Calculations on Sc₃Au₄ [I4/mmm] with PET-OMAD-S (machine-learned potential) yield a volume of 18.7 Å³ per atom.
Calculations on Co₂Pd₃Mn₄ [C2/m] with MACE-MPA-0 (machine-learned potential) yield a volume of 13.8 Å³ per atom.
With PET-OMat-S (machine-learned potential), we obtain for CsCaInBr₆ [P312] a volume of 42.5 Å³ per atom.
With DFT-PBEsol, we obtain for BeCd₂ZnTe₄ [Cm] a volume of 29.4 Å³ per atom.
Calculations on thallium thiogallate [I222] with DFT (LDA) yield a volume of 21.8 Å³ per atom.
Calculations on SrCaAg₄Al₄ [Imma] with DFT-HSE06 yield a volume of 21.7 Å³ per atom.
With DFT-PBEsol, we obtain for MgCdTeS [Cm] a volume of 28.4 Å³ per atom.
With SOGGA, we obtain for Ti2TaNi [P4/mmm] (remark: doubtful: it relaxed to a cell whose proportions differ from the given one's by over 8%) a volume of 15.0 Å³ per atom.